K2Na2SSe (P4mm, No. 99) by AK13 (remark: doubtful) → reciprocal of the direction-averaged inverse hole effective mass 2.413 m_e
Al6AsP3Sb2 (P1, No. 1) by LDA (remark: doubtful) → reciprocal of the direction-averaged inverse hole effective mass 0.404 m_e
Cs2Ge2BrCl5 (Cm, No. 8) by GGA-PBEsol → reciprocal of the direction-averaged inverse hole effective mass 0.800 m_e
Cu2ZrS3 (C2/m, No. 12) by r²SCAN (remark: doubtful) → reciprocal of the direction-averaged inverse hole effective mass 1.077 m_e
LiCuZnSnS2Se2 (P1, No. 1) by LDA → reciprocal of the direction-averaged inverse hole effective mass 0.344 m_e
InGaAl2AsPSb2 (P1, No. 1) by SCAN+rVV10 → reciprocal of the direction-averaged inverse hole effective mass 0.165 m_e, alloy formation enthalpy from the P2 parent compounds InGaAl2P2Sb2 and InGaAl2As2Sb2 0.630 meV per atom
Pb3SSeTe (P3m1) by mTASK → reciprocal of the direction-averaged inverse hole effective mass 0.604 m_e
ZnIn3AsTe4 (P1, No. 1) by r²SCAN → reciprocal of the direction-averaged inverse hole effective mass 0.231 m_e
Ge5STe4 (C2/m, No. 12) by r²SCAN (remark: doubtful: the gap is so narrow that the bands may be inverted) → reciprocal of the direction-averaged inverse hole effective mass 0.019 m_e
AlVO4 (P2/c, No. 13) by HSE (remark: doubtful) → reciprocal of the direction-averaged inverse hole effective mass 1.026 m_e
NaTlS (P3m1, No. 156) by GGA-PBEsol → reciprocal of the direction-averaged inverse hole effective mass 0.765 m_e, arithmetic mean of the Voigt and Reuss shear moduli 7.97 GPa, polycrystalline Young's modulus (Hill) 20.83 GPa, stiffness matrix element C11 33.74 GPa, stiffness matrix element C12 12.23 GPa
NaZnSeH (R-3m) by r²SCAN → reciprocal of the direction-averaged inverse hole effective mass 0.648 m_e
CsKMnF2Cl4 (I-4m2, No. 119) by r2SCAN+rVV10 (remark: doubtful) → reciprocal of the direction-averaged inverse hole effective mass 1.304 m_e
CaZnO2 (P-4m2, No. 115) by r2SCAN+rVV10 → reciprocal of the direction-averaged inverse hole effective mass 3.195 m_e
SrV2O6 (C2/m, No. 12) by PBEsol+U (remark: doubtful) → reciprocal of the direction-averaged inverse hole effective mass 7.274 m_e
CaMg3Sb2N6 (P1, No. 1) by LDA (remark: doubtful) → reciprocal of the direction-averaged inverse hole effective mass 3.362 m_e
HfZrTi2Ni4Ge4 (Pm, No. 6) by GGA-PBEsol → reciprocal of the direction-averaged inverse hole effective mass 0.720 m_e, arithmetic mean of the Voigt and Reuss shear moduli 88.37 GPa, polycrystalline Young's modulus (Hill) 223.2 GPa, maximum zone-centre phonon frequency ω_max of the modelled cell 293.9 cm⁻¹, alloy formation enthalpy from the R3m parent compounds HfTiNi2Ge2 and ZrTiNi2Ge2 0.115 meV per atom, Poisson's ratio (Hill) 0.263
MgGa2SnN4 (Pmm2, No. 25) by HISS (remark: doubtful) → reciprocal of the direction-averaged inverse hole effective mass 1.151 m_e
Mg5Zn2O7 (I4/mmm) by r²SCAN → reciprocal of the direction-averaged inverse hole effective mass 0.852 m_e
Mg2Zn5STe6 (R3m, No. 160) by r²SCAN → reciprocal of the direction-averaged inverse hole effective mass 0.351 m_e
Li2CaSiSe4 (I-4, No. 82) by r²SCAN (remark: doubtful) → reciprocal of the direction-averaged inverse hole effective mass 2.055 m_e
Zn2CdSe2Te (Cmc21) by GGA-PBEsol → reciprocal of the direction-averaged inverse hole effective mass 0.206 m_e, arithmetic mean of the Voigt and Reuss shear moduli 21.49 GPa, polycrystalline Young's modulus (Hill) 57.08 GPa, Poisson's ratio (Hill) 0.328, longitudinal sound velocity vl (polycrystalline) 3.850 km s⁻¹
SrGeAs2O8 (C2/m, No. 12) by GGA-PBEsol (remark: doubtful) → reciprocal of the direction-averaged inverse hole effective mass 1.988 m_e
KBiF4 (P4/mmm, No. 123) by r²SCAN → reciprocal of the direction-averaged inverse hole effective mass 3.661 m_e
Ca3PIBr2 (P4/mmm, No. 123) by r2SCAN+D3(BJ)+SOC → reciprocal of the direction-averaged inverse hole effective mass 0.408 m_e
FrKBr2 (R-3m, No. 166) by r²SCAN → reciprocal of the direction-averaged inverse hole effective mass 1.418 m_e
BaCu2SiS3Se (P1, No. 1) by r²SCAN → reciprocal of the direction-averaged inverse hole effective mass 0.902 m_e
CdHgZn2Se4 (R3m, No. 160) by r2SCAN+D3(BJ)-ATM → reciprocal of the direction-averaged inverse hole effective mass 0.203 m_e
Sr2ZrTiO6 (C2/m, No. 12) by r2SCAN+D3(BJ)-ATM (remark: doubtful) → reciprocal of the direction-averaged inverse hole effective mass 1.968 m_e
GeSSe (P2_1/c, No. 14) by r2SCAN+D3(BJ) (remark: doubtful) → reciprocal of the direction-averaged inverse hole effective mass 1.418 m_e
LiAg4Br5 (I4/m, No. 87) by GGA-PBEsol (remark: doubtful) → reciprocal of the direction-averaged inverse hole effective mass 0.712 m_e
CuHg2GaTe4 (I-4, No. 82) by HSE → reciprocal of the direction-averaged inverse hole effective mass 0.111 m_e